Simulation summary

## Cs₂AgRhCl₆ (Fm3̄m, #225)
PBEsol results
remark: without LO-TO splitting
top zone-centre optical mode: 303 cm-1

## LuH₂S₂Cl (P2₁/m, #11)
r²SCAN results
volume per atom: 18.1 A^3/atom

## TiHfV₂N₄ (P3m1, #156)
HSE06 results
calculated energy band gap: 0.00 eV

## Rh₃Zn (P6₃/mmc, #194)
SevenNet-l3i5 (machine-learned potential) results
volume per atom: 14.2 A^3/atom

## Sn₄Ge₃Si₃ (Imm2, #44)
HISS results
remark: doubtful
calculated smallest direct gap: 0.500 eV

## LaAuS2 (Pnnm)
PBEsol results
VRH shear modulus G: 18.57 GPa
E_Hill: 49.83 GPa
νH: 0.342
polycrystalline longitudinal sound velocity: 3.376 km/s
shear sound speed (polycrystalline): 1.654 km/s

## HfZrTiS₆ (P3m1, #156), [112̄0] axis strained uniaxially by -0.75%
PET-OMat-S+D3(BJ) (machine-learned potential) results
volume per atom: 20.5 A^3/atom

## Hf₂P₂TeSe (Imm2, #44)
PET-OMat-S (machine-learned potential) results
E_form: -0.90 eV per atom

## Ba₄SbAs₃O₁₄ (C2/m, #12)
r2SCAN+D3(BJ) results
remark: doubtful: it includes the strain energy of another functional's geometry
formation energy referenced to the Imma phases of Ba₂Sb₂O₇ and Ba₂As₂O₇: -15.74 meV per atom

## KNaNb₂O₆ (potassium sodium niobate) (R3m, #160)
HSE06 results
calculated energy band gap: 3.71 eV

## Be₂CdSe₃ (Cc, #9)
PBEsol results
volume per atom: 20.0 A^3/atom

## Y₄As₃S (Cmmm, #65)
LDA results
remark: doubtful: it includes the strain energy of another functional's geometry
E_form: -1.87 eV per atom